Simulation summary

r2SCAN+rVV10 gives a surface Al atom (bonded to 3 O, and to Br of the adsorbate; 0.4 Å above the adsorbate-free surface's top heavy atom; one of 3 alike) beside intact adsorbed TiBr4 on Al2O3(0001) (α phase, clean surface) (0.73 nm⁻² coverage) (remark: partly dissociated, with a bond stretched by over 18%) a length of the shortest aluminum–oxygen bond of 1.70 Å, an Al-O bond length (max) of 1.83 Å and an Al–Br bond length to the adsorbate of 2.39 Å.